DFT results

Sr2Pt2SbAs3 (space group Amm2, orthorhombic) by r²SCAN (remark: doubtful: the cell and its end members may not have kept one structure) => energy of mixing ΔE_mix (reference states: SrPtAs2 and SrPtSb2, both in space group Cmcm) 14.09 meV per atom
SrPtSbAs (space group Amm2, orthorhombic) by PBEsol (remark: doubtful: the cell and its end members may not have kept one structure) => energy of mixing ΔE_mix (reference states: SrPtAs2 and SrPtSb2, both in space group Cmcm) 21.05 meV per atom